Computed values

- HfIr2Zn (P4/mmm): PBEsol formation energy from the elements -0.69 eV atom⁻¹
- W3TiC4 (Pmm2): PBEsol formation energy from the elements -0.22 eV atom⁻¹
- SrCaBr2 (R-3m): LDA formation energy from the elements -1.63 eV atom⁻¹
- CdInBiTe (R3m): PET-OMAD-S (machine-learned potential) formation energy from the elements -0.14 eV atom⁻¹
- Yb2Ag3RuSi4 (C222): PBEsol formation energy from the elements -0.46 eV atom⁻¹
- Mg2Zn3Se3TeS (Cm): rev-vdW-DF2 (remark: doubtful: it includes the strain energy of another functional's geometry) formation energy from the elements -0.87 eV atom⁻¹
- In3Ga3As4P2 (P3m1): r2SCAN+D3(BJ)-ATM+SOC formation energy from the elements -0.38 eV atom⁻¹
- Ba2Zn4AlGaSn2 (Amm2): r2SCAN formation energy from the elements -0.40 eV atom⁻¹
- Be4Zn4S7Se (P3m1): PET-OMat-S+D3(BJ) (machine-learned potential) formation energy from the elements -0.92 eV atom⁻¹
- Ba4P2ClBr (P2/m): LDA (remark: doubtful: it includes the strain energy of another functional's geometry) formation energy from the elements -1.73 eV atom⁻¹
- KTaF6 (R-3): LDA (remark: doubtful: it includes the strain energy of another functional's geometry) formation energy from the elements -3.39 eV atom⁻¹
- PdSiTe (F-43m): r2SCAN formation energy from the elements 0.03 eV atom⁻¹
- LaCu4Ga (Cmmm): LDA formation energy from the elements -0.26 eV atom⁻¹
- BaSrInGaAl2 (Imm2): r2SCAN formation energy from the elements -0.43 eV atom⁻¹
- Pd5Al7 (I4mm): vdW-DF (remark: doubtful: it includes the strain energy of another functional's geometry) formation energy from the elements -0.58 eV atom⁻¹
- Ti2WIn (P4/mmm): AM05 formation energy from the elements -0.20 eV atom⁻¹
- CuIn (P63/mmc): LDA formation energy from the elements 0.02 eV atom⁻¹
- Cd5HgS5Se (P3m1): r2SCAN formation energy from the elements -0.72 eV atom⁻¹
- ZrAgPdAl (F-43m): PBEsol formation energy from the elements -0.53 eV atom⁻¹
- CsAuTeSe2 (C2/c): r2SCAN formation energy from the elements -0.58 eV atom⁻¹
- Rb2Zn2OSeS (Cm): MACE-MPA-0 (machine-learned potential) formation energy from the elements -1.16 eV atom⁻¹
- Ba2TlInSb2 (Cm): LDA (remark: doubtful: it includes the strain energy of another functional's geometry) formation energy from the elements -0.70 eV atom⁻¹
- CuPdP (F-43m): PBEsol formation energy from the elements -0.25 eV atom⁻¹
- La3YSc4S12 (Pm): optB88-vdW (remark: doubtful: it includes the strain energy of another functional's geometry) formation energy from the elements -2.33 eV atom⁻¹